vapor-phase ligand metathesis of InF3 with AlI3 giving InF2I and AlFI2 by PBE0-D3(BJ)//ωB97X-D3(BJ) (remark: not checked against measurements) => ΔH of reaction at 298 K -124.6 kJ mol⁻¹
gas-phase reaction Pt(MeCp)Me3 + NH3 → PtMe3(NH2) + MeCpH by r2SCAN-D4//PBE0-D3(BJ) (remark: not checked against measurements) => enthalpy change of the reaction at 298 K 150.9 kJ mol⁻¹
vapor-phase oxidative addition (OA) step Co(CO)2(NO) + SiH2Cl2 → CoH(SiHCl2)(CO)2(NO) by r2SCAN-D4//ωB97X-D3(BJ) (remark: the same calculation in ωB97M-V missed its lab check on transition metals' reaction enthalpies; spin-contaminated; the bond is only partly broken in the product) => ΔH of reaction at 298 K -92.9 kJ mol⁻¹
protonolysis reaction MoO2Br2(g) + HI(g) → MoO2BrI(g) + HBr(g) by r2SCAN-D4//ωB97X-D3(BJ) (remark: the same calculation in ωB97M-V missed its lab check on transition metals' reaction enthalpies) => ΔH of reaction at 298 K 4.6 kJ mol⁻¹
gas-phase reaction AlFI2 → AlF + I2 by ωB97M(2)//PBE0-D3(BJ) (remark: not checked against measurements) => molar reaction enthalpy at 298 K 322.8 kJ mol⁻¹
the gas-phase oxidative addition Co(CO)3 + SiH2Cl2 → Co(SiH2Cl)Cl(CO)3 by PW6B95-D3(BJ)//ωB97X-D3(BJ) (remark: the same calculation in ωB97M-V missed its lab check on transition metals' reaction enthalpies) => ΔH of reaction at 298 K -31.8 kJ mol⁻¹
gas-phase reaction CrO2(OiPr)2 → CrO2(OH)(OiPr) + propene by r2SCAN-D4//PBE0-D3(BJ) (remark: not checked against measurements) => enthalpy change of the reaction at 298 K 86.8 kJ mol⁻¹
the gas-phase silylation MoO2Br2 + SiH4 → MoO2(SiH3)Br + HBr by PW6B95-D3(BJ)//ωB97X-D3(BJ) (remark: not checked against measurements; a species has a lower, rearranged form) => ΔH of reaction at 298 K 116.3 kJ mol⁻¹
gas-phase reaction Hf(CH3O)3Cp + Si(NH2)4 → Hf(CH3O)2(NH2)Cp + Si(NH2)3(OCH3), second reactant: a molecular model of an amino group; surface modeled: silicon nitride by PBE0-D3(BJ)//ωB97X-D3(BJ) (remark: not checked against measurements) => ΔH of reaction at 298 K 24.4 kJ mol⁻¹
gas-phase reaction As(OEt)3 + NH3 → As(NH2)(OEt)2 + EtOH by CCSD(T)//PBE0-D3(BJ) (remark: not checked against measurements) => enthalpy change of the reaction at 298 K 29.7 kJ mol⁻¹
the gas-phase silylation RhCl(CO)2 + Si2Cl6 → Rh(SiCl3)(CO)2 + SiCl4 by r2SCAN-D4//ωB97X-D3(BJ) (remark: not checked against measurements) => ΔH of reaction at 298 K -72.9 kJ mol⁻¹
gas-phase protolysis SiH3N(CH3)2 + N2H4 → SiH2(N(CH3)2)(NHNH2) + H2 by ωB97M-V//ωB97X-D3(BJ) => ΔH of reaction at 298 K -59.6 kJ mol⁻¹, Gibbs free energy of reaction at 100 °C and 1 bar -44.0 kJ mol⁻¹, Gibbs free energy of reaction at 200 °C and 1 bar -39.9 kJ mol⁻¹, Gibbs free energy of reaction at 300 °C and 1 bar -36.0 kJ mol⁻¹, Gibbs free energy of reaction at 400 °C and 1 bar -32.4 kJ mol⁻¹
the gas-phase reaction WOBr4 + SiH4 → W(O)HBr3 + SiH3Br by ωB97M(2)//PBE0-D3(BJ) (remark: not checked against measurements) => enthalpy change of the reaction at 298 K -7.0 kJ mol⁻¹
gas-phase oxidative addition Rh(C2H4)2(acac) + H2 → RhH2(C2H4)2(acac), acac: acetylacetonate by ωB97M-V//ωB97X-D3(BJ) (remark: this method missed its lab check on transition metals' reaction enthalpies) => ΔH of reaction at 298 K 28.3 kJ mol⁻¹, Gibbs free energy of reaction at 100 °C and 1 bar 69.6 kJ mol⁻¹, Gibbs free energy of reaction at 200 °C and 1 bar 81.1 kJ mol⁻¹, Gibbs free energy of reaction at 300 °C and 1 bar 92.8 kJ mol⁻¹, Gibbs free energy of reaction at 400 °C and 1 bar 104.6 kJ mol⁻¹
the gas-phase reaction cyclo[CH2CH2CH2CH2CH2CH2CHCH] → cyclo[CH2CH2CH2CHCH2CH2CHCH] + H by r2SCAN-D4//PBE0-D3(BJ) (remark: not checked against measurements) => molar reaction enthalpy at 298 K 359.7 kJ mol⁻¹
gas-phase reaction In(NMe2)3 + NH3 → In(NH2)(NMe2)2 + HNMe2 by ωB97M(2)//PBE0-D3(BJ) (remark: not checked against measurements) => enthalpy change of the reaction at 298 K -5.0 kJ mol⁻¹
the gas-phase reaction HfCp2(OtBu)2 → HfCp2(OH)(OtBu) + Me2C=CH2 by r2SCAN-D4//PBE0-D3(BJ) (remark: not checked against measurements) => enthalpy change of the reaction at 298 K 68.7 kJ mol⁻¹
homogeneous gas reaction Nb(CH3)3Cl2 + SiH3 → Nb(CH3)3Cl + SiH3Cl (abstraction route) by PBE0-D3(BJ)//ωB97X-D3(BJ) (remark: the same calculation in ωB97M-V missed its lab check on transition metals' reaction enthalpies) => ΔH of reaction at 298 K -75.0 kJ mol⁻¹
homogeneous gas reaction SiH2Cl2 + OH → SiHCl2 + H2O (abstraction route) by r2SCAN-D4//ωB97X-D3(BJ) => ΔH of reaction at 298 K -114.2 kJ mol⁻¹
gas-phase reaction Zn(C2H5)I → Zn(C2H5) + I by optB88-vdW//PBE0-D3(BJ) (remark: not checked against measurements) => molar reaction enthalpy at 298 K 308.7 kJ mol⁻¹
the gas-phase reaction HCl + Si(NH2)3 → H + SiCl(NH2)3, second reactant: a molecular model of a K centre, which is a threefold Si with an unpaired electron; surface modeled: silicon nitride by PW6B95-D3(BJ)//ωB97X-D3(BJ) (remark: not checked against measurements) => ΔH of reaction at 298 K -66.3 kJ mol⁻¹
gas-phase oxidative addition Rh(C2H4)Cp + HCl → RhH(C2H4)CpCl by PW6B95-D3(BJ)//ωB97X-D3(BJ) (remark: the same calculation in ωB97M-V missed its lab check on transition metals' reaction enthalpies) => ΔH of reaction at 298 K -124.7 kJ mol⁻¹
gas-phase reaction WBr3 → WBr2 + Br by rev-vdW-DF2//PBE0-D3(BJ) (remark: not checked against measurements; a ground state's spin is unsure) => molar reaction enthalpy at 298 K 379.3 kJ mol⁻¹
gas-phase reaction HfCp2Cl2 + cyclo[NHSiH2NHSiH2] → Hf(NHSiH2NHSiH2(cyclo[CHCHCHCHCH]))CpCl2, second reactant: a molecular model of a silazane ring of two Si; surface modeled: silicon nitride by PBE0-D3(BJ)//ωB97X-D3(BJ) (remark: not checked against measurements; the new group bends back onto the metal, which a surface may not allow; a structure keeps a stray imaginary mode) => ΔH of reaction at 298 K -11.2 kJ mol⁻¹